Calculated properties

monoclinic BiSbSe<sub>2</sub>Te in C2/m, two-dimensional (2D) nanosheet, 2 layers | PBE+D3(BJ) | direction-averaged hole mass m<sub>h</sub> (harmonic mean): 0.318 m0
inverse spinel magnesium gallate in Imma, substitutional Zn on the Ga site (Zn<sub>Ga</sub>) (4-fold site), 1 in 16 | r2SCAN+rVV10 | M<sub>tot</sub> per cell: 1 μ_B | largest on-site spin moment: 0.153 μ_B
SrCa3Pb12 in Im-3m | PBE | formation energy referenced to the Pm-3m phases of SrPb<sub>3</sub> and CaPb<sub>3</sub>: 0.074 meV/atom
Pb4SnS2Te3 in R-3m | r2SCAN (remark: doubtful) | direction-averaged hole mass m<sub>h</sub> (harmonic mean): 0.116 m0
rhombohedral CuSc in R-3m | PBE | density of states N(E) averaged over approximately E<sub>F</sub> ± 0.4 eV: 0.835 states/eV per atom | direction-averaged ω<sub>p</sub>: 5.096 eV | in-plane Drude plasma frequency: 5.086 eV | intraband plasma frequency ω<sub>p</sub> (E ∥ c): 5.115 eV | mean ρ<sub>0</sub> × λ over crystal directions: 9.771 10⁻¹⁶ Ω m² | basal-plane resistivity scaling figure of merit (ρ<sub>0λ</sub>): 9.813 10⁻¹⁶ Ω m²
corundum-type In2O3 in R-3c, (0001) surface, 19.3 Å film | PBE (remark: doubtful: it includes the strain energy of another functional's geometry) | surface energy per unit area: 1.1 J/m2
tetragonal sodium lanthanum sulfide in I4<sub>1</sub>/amd | PET-OMAD-S (machine-learned potential) | volume per atom: 25 A^3/atom
hexagonal antiperovskite Ba<sub>3</sub>NBi | r2SCAN | highest Gamma-point phonon wavenumber of the calculated cell: 441.4 cm^-1
monoclinic WNbS<sub>4</sub> in Cm | LDA | density of states N(E) averaged over approximately E<sub>F</sub> ± 0.2 eV: 0.459 states/eV per atom
cubic PtHfSi in F-43m, (110) surface, 10.8 Å film | PBE | ionisation energy: 4.1 eV
monoclinic nickel tungstate, (001) surface, 7.4 Å film | LAK (remark: doubtful: it includes the strain energy of another functional's geometry) | surface energy per unit area: 1.3 J/m2
trigonal Sn<sub>3</sub>SrBa<sub>2</sub>O<sub>9</sub> in P-3m1, neutral vacant Sn site (Va<sub>Sn</sub>) (site 1 of 2), 30-atom cell | PBE | M<sub>tot</sub> per cell: 4 μ_B | largest on-site spin moment: 0.520 μ_B
TiCrO4 in Cmmm | SevenNet-0 (machine-learned potential) | volume per atom: 10 A^3/atom
epsilon-tricopper antimonide in Pmmn, (100) surface, 8.6 Å film | PW91 | density of states N(E) averaged over approximately E<sub>F</sub> ± 0.2 eV: 0.217 states/eV per atom
Cd3Zn2Se4Te in Cm | PBE | formation energy per atom: -0.6 eV atom⁻¹
Li2TaNbO6 in R-3, (11-20) surface, 10.4 Å film | WC | CBM depth below vacuum: 3.7 eV
disilicon dinitride oxide, (010)-oriented slab, about 8 Å thick, with Sb for the outermost N | PBE | ionisation energy: 4.1 eV
BiSbSeTe<sub>2</sub>, neutral vacant Bi site (Va<sub>Bi</sub>) (next to 4 Se and 2 Te) in a sheet, 20-atom cell, from the pure elements | PBEsol (remark: doubtful: it includes the strain energy of another functional's geometry) | ΔE<sub>f</sub>: 3.0 eV
monoclinic Ni<sub>4</sub>Fe in C2/m, (100) surface, 10.8 Å film | optB88-vdW | vacuum work function: 4.8 eV [experiment: Ni4Fe (Fm-3m): work function = 5 eV]
MgCd2ZnTe2Se2 in P1 | PBEsol+U | effective mass of electrons: 0.10 m0
orthorhombic silver copper sulfide in Pnma, (010) surface, 4.0 Å film | PBEsol | CBM depth below vacuum: 3.0 eV
ScZnAlO4 in R3m, (11-20) surface, 4.9 Å film | MACE-MPA-0 (machine-learned potential) | surface energy per unit area: 0.6 J/m2
orthorhombic Al<sub>2</sub>InN<sub>3</sub> in Cmc2<sub>1</sub>, (110) surface, 4.9 Å film | PBE | calculated min. direct gap: 0.929 eV
PdZnAl4 in R-3m, neutral Zn-on-Pd antisite, 24-atom cell | PBEsol | density of states N(E) averaged over approximately E<sub>F</sub> ± 0.4 eV: 0.307 states/eV per atom
ZrTaSnSe2S4, sheet | MACE-MPA-0 (machine-learned potential) | formation energy per atom: -0.9 eV atom⁻¹
HfSSe in P3m1, sheet, 1 layer | r2SCAN+rVV10 (remark: doubtful: it includes the strain energy of another functional's geometry) | formation energy per atom: -1.6 eV atom⁻¹
orthorhombic ordered Si<sub>0.5</sub>Ge<sub>0.5</sub> in Imm2, neutral antisite Si on the Ge sublattice (Si<sub>Ge</sub>) (site 4 of 5), 50-atom cell | HSE06@PBE | calculated widest gap in the density of states around E<sub>F</sub>: 0.997 eV | calculated gap between the highest occupied and lowest unoccupied levels: 0.997 eV [experiment: Si0.5Ge0.5 (alloy, amorphous): optical gap = 1.45 eV (film, hydrogenated a-Si,Ge:H, about 50 at.% Ge, glow discharge, Tauc plot)]
orthorhombic AlInY<sub>3</sub>N<sub>5</sub> in Imm2 | r2SCAN | volume per atom: 13 A^3/atom
TiCoNiSi2 in I-4m2, (100) surface, 3.6 Å film | PBEsol | surface energy per unit area: 2.3 J/m2
monoclinic ordered Sn<sub>0.1</sub>Si<sub>0.4</sub>Ge<sub>0.5</sub> in Cm, neutral Ge interstitial (Ge<sub>i</sub>), 30-atom cell | LDA | calculated gap between the highest occupied and lowest unoccupied levels: 0.157 eV
CoNiAlAs in Pmc21, (010) surface, 11.4 Å film | AM05 | calculated bandgap: 0.0 eV
tetragonal ordered Sn<sub>0.5</sub>Si<sub>0.5</sub>O<sub>2</sub> in P-42<sub>1</sub>m | LDA | volume per atom: 10 A^3/atom